homogeneous gas reaction in which CuCl and BH3 swap ligands to yield CuH and BH2Cl by ωB97X-D3(BJ) => r(Cu–H) for the bond formed in the first product 1.49 Å, MBO(Cu–H) for the new bond in the first product 1.02, net atomic charge of Cu in the first product by Hirshfeld partitioning 0.20 e
homogeneous gas reaction in which CuCl and Si2H6 swap ligands to yield CuH and SiH3SiH2Cl by ωB97X-D3(BJ) => r(Cu–H) for the bond formed in the first product 1.49 Å, MBO(Cu–H) for the new bond in the first product 1.02, net atomic charge of Cu in the first product by Hirshfeld partitioning 0.20 e, d(Si–Cl) of the new bond in the second product 2.06 Å, MBO of the newly formed Si–Cl bond in product 2 1.11, net charge on the second product's reaction-site silicon from Hirshfeld population analysis 0.25 e